crystal & space group & system & functional & remark & ordinary weak-field Hall coefficient at 295 K (negative if electron-like) (field along a) [×10⁻¹⁰ m³/C] & ordinary weak-field Hall coefficient at 295 K (negative if electron-like) (field along c) [×10⁻¹⁰ m³/C] & ordinary weak-field Hall coefficient at 295 K (negative if electron-like) (averaged over directions) [×10⁻¹⁰ m³/C] \\
\hline
LaMg4Cu & P-62m & r2SCAN structure & PBEsol + Boltzmann transport with a constant mean free path & the same calculation in r2SCAN missed its lab check; so anisotropic that a polycrystal's value can lie far from the mean & 1.10 & 8.86 & 3.69 \\